Simulation summary

| Compound | System | Theory | Remark | Initial-state In 1s core-level binding energy shift relative to the In average in the defect-free film [eV] | In 1s binding energy shift without final-state effects, relative to the same atom in the absence of the defect [eV] |
|---|---|---|---|---|---|
| amorphous form of InGaZnO₄ | In atom (bonded to 6 O; 3.86 Å from the defect) at an O vacancy (charge 0; the missing O was bonded to 1 In and 3 Ga; nearest metals Ga at 1.8 Å, Ga at 2.3 Å, Ga at 2.3 Å, In at 2.4 Å and Ga at 3.6 Å) | r2SCAN | not checked against measurements; a learned potential made the glass; it may ionize in a larger cell; with the core hole its sign may differ | 0.47 | 0.08 |